Simulation summary

Formula & Space group & Case & Theory & Remark & Result \\
\hline
ScTiGeN & #164 & - & DFT-HSE06 & - & DOS within ~0.2 eV of EF 0.404 states/eV per atom; shear modulus (VRH average) 94.90 GPa; Hill-averaged Young's modulus 234.9 GPa; C11 255.9 GPa; C12 85.67 GPa; C13 89.65 GPa \\
manganese iridium oxide MnIrO4 & #10 & biaxially strained by +1% in the (100) plane & r2SCAN+rVV10 & doubtful & DOS within ~0.2 eV of EF 0.319 states/eV per atom; degree of spin polarisation around EF 79.92 %; highest spin magnetic moment among all atomic sites 2.870 Bohr magnetons; ΔE vs. the undeformed cell 2.540 meV/atom; mean in-plane normal stress in the tension-positive convention 3.564 GPa \\
Eu-Mg-Y compound Eu3Mg4Y & #123 & - & DFT-r2SCAN & - & DOS within ~0.2 eV of EF 1.167 states/eV per atom; degree of spin polarisation around EF 40.78 %; shear modulus (VRH average) 15.83 GPa; Hill-averaged Young's modulus 39.63 GPa; C11 34.21 GPa; C12 23.79 GPa \\
Rh-Cu compound Rh3Cu7 & #8 & - & DFT-r2SCAN & - & DOS within ~0.2 eV of EF 0.738 states/eV per atom \\
Nb-Mo-Au-Al compound NbMoAuAl5 & #25 & - & DFT-PBEsol & - & DOS within ~0.2 eV of EF 0.341 states/eV per atom; shear modulus (VRH average) 91.69 GPa; Hill-averaged Young's modulus 228.2 GPa; ν_VRH 0.244; longitudinal sound speed in the polycrystalline material 6.223 km s⁻¹; transverse acoustic velocity vT in polycrystalline form 3.620 km s⁻¹ \\
TiAg & Pm-3m & - & EV93 & - & DOS within ~0.2 eV of EF 0.860 states/eV per atom; Fermi-surface average of vF 3.088 10⁵ m/s; degree of spin polarisation around EF 8.17 %; highest spin magnetic moment among all atomic sites 0.778 Bohr magnetons \\
Ta-Pd compound TaPd & #166 & - & HISS & - & DOS within ~0.2 eV of EF 0.729 states/eV per atom; Fermi-surface average of vF 5.586 10⁵ m/s; shear modulus (VRH average) 51.97 GPa; Hill-averaged Young's modulus 144.0 GPa; energy relative to the P4/nmm phase 388.1 meV/atom; ν_VRH 0.385 \\
Co-Ag-Bi compound CoAgBi6 & #148 & - & AM05 & - & DOS within ~0.2 eV of EF 0.688 states/eV per atom \\
Ge2SnTe4 & #12 & biaxially strained by -0.8% in the (001) plane & DFT (LDA) & - & DOS within ~0.2 eV of EF 0.415 states/eV per atom \\
Zr4TiC4 & I4/m & - & r2SCAN+SOC & - & DOS within ~0.2 eV of EF 0.284 states/eV per atom \\
MgNbNi2 & Fm-3m & - & MN15-L & - & DOS within ~0.2 eV of EF 0.964 states/eV per atom; Fermi-surface average of vF 2.811 10⁵ m/s \\
Hf-Fe-Al compound HfFe2Al & #225 & - & PBEsol+SOC & - & DOS within ~0.2 eV of EF 1.032 states/eV per atom; highest spin magnetic moment among all atomic sites 0.501 Bohr magnetons; magnitude of the largest atomic orbital magnetic moment 0.024 Bohr magnetons \\
titanium platinum silicide TiPtSi2 & #47 & -1% uniaxial strain parallel to [010] & LAK & - & DOS within ~0.2 eV of EF 0.526 states/eV per atom; Fermi-surface average of vF 5.038 10⁵ m/s; ΔE vs. the undeformed cell 0.138 meV/atom; uniaxial tensile stress (negative in compression) -0.326 GPa \\
francium silver chloride Fr2AgCl6 & #225 & pressurized to 6 GPa & MGGAC & - & DOS within ~0.2 eV of EF 0.335 states/eV per atom \\
PdPt2AsTe & #11 & - & DFT-HSE06 & - & DOS within ~0.2 eV of EF 0.322 states/eV per atom \\
tetragonal YC2 & - & - & MN15-L & - & DOS within ~0.2 eV of EF 0.244 states/eV per atom; Fermi-surface average of vF 9.719 10⁵ m/s \\